Computed values

Crystal; Symmetry; System; Method; Remark; Result
Y3Sc2; R-3m; (11-20) surface, 3.4 Å film; PBEsol; -; electron work function 3.04 eV
Sr2Au3AgAl4; C222; -; r2SCAN; -; electronic density of states near the Fermi level (within about 0.4 eV) 0.446 states/eV per atom
Hf4MoC3N2; R-3m; O substituting for N, 1 in 6; MS-PBEl; doubtful: it includes the strain energy of another functional's geometry; ΔE_sub -1.59 eV
thortveitite-type Ca2As2O7; -; (1 1 0) surface, 16.6 Å film; r2SCAN; doubtful: the cells may differ in a second way, such as a distortion that only some of them made, so their differences needn't come from the stated change; surface formation energy 0.59 J m-2
MgNiP2O7; C2; arsenic on the oxygen site (site 1 of 4), 1 in 21; WC; -; "total spin magnetic moment of the cell 7 μB; largest on-site spin moment 1.646 μB"
TaSeS; Cm; -; r2SCAN+D3(BJ); doubtful: it includes the strain energy of another functional's geometry; mixing energy relative to TaS2 and TaSe2 in the R-3m structure -0.232 meV atom⁻¹
Y6CSe5; C2/m; -; HSE06; -; electronic density of states near the Fermi level (within about 0.4 eV) 0.353 states/eV per atom
Ti3Ir2Zn3; P-62m; -; PBEsol; without LO-TO splitting; highest-frequency Γ mode without LO–TO splitting 328 cm^-1
Mn5Si3-type Zr5Si3; P63/mcm; calcium on the zirconium site (8-fold site), 5% Ca; PBEsol; -; electronic density of states near the Fermi level (within about 0.4 eV) 0.552 states/eV per atom
MgPd6Ag5; Cmmm; (010) surface, 12.0 Å film; PBEsol; -; electron work function 4.86 eV
HfTi2VO8; -; (001) film, about 10 Å thick (on the ordered crystal's own axes), with S for the outermost O; PBEsol; -; "electronic density of states near the Fermi level (within about 0.2 eV) 0.404 states/eV per atom; spin polarisation near the Fermi level 87.86 %; largest on-site spin moment 1.194 μB"
AgCu2PSe4; I-42m; -; SevenNet-l3i5 (machine-learned potential); -; E_f -0.14 eV atom⁻¹
3R-ScAgO2; -; (11-20) surface, 9.6 Å film; LDA; -; E_vac − E_CBM 3.10 eV
Sn3SiS4Te4; P1; -; r2SCAN+D3(BJ); -; "mh* (harmonic average over directions) 1.487 m0; median energy of optical excitations 4.631 eV; mixing energy relative to SiSTe and SnSTe in the P21/c structure -0.220 meV atom⁻¹"
Sc3Ni8In; R3m; gallium on the indium site, 1 in 4; HSE12; -; electronic density of states near the Fermi level (within about 0.4 eV) 0.494 states/eV per atom
ordered Sn0.25Ge0.75; I-42d; antimony on the tin site, 1 in 8; r2SCAN+SOC; -; electronic density of states near the Fermi level (within about 0.4 eV) 0.145 states/eV per atom
Sc2Cu2Hf2AsS7; Pmc21; far pair; PBEsol; doubtful: the cell, or its vacuum, may be too small for this result; E(pair) − E(isolated defects) -0.008 eV
CsCo2P2; I4/mmm; (1 0 1) surface, 14.1 Å film; optPBE-vdW; -; magnetization M 0.07 μ_B/atom
Ti3PdNi2; P4/mmm; -; rMS-RPBEl; -; electronic density of states near the Fermi level (within about 0.2 eV) 1.317 states/eV per atom
ordered Sn0.4Si0.2Ge0.4; C2/m; (1 0 0) surface, 9.4 Å film; PET-OMAD-S (machine-learned potential); -; surface formation energy 0.62 J m-2
CoNiCu6; P3m1; (11-20) surface, 5.0 Å film; PBEsol; -; electron work function 4.58 eV
Y2CSe; P63/mmc; neutral yttrium vacancy, 32-atom cell, from the pure elements; LAK; doubtful: it includes the strain energy of another functional's geometry; ΔEf 6.89 eV
D022 TaAl3; -; lithium on the tantalum site, 1 in 9; HSE06; -; electronic density of states near the Fermi level (within about 0.4 eV) 0.149 states/eV per atom
CsRbTl2I4; P2/m; neutral Rb vacancy, 32-atom cell, from the pure elements; MACE-MPA-0 (machine-learned potential); -; ΔEf 2.55 eV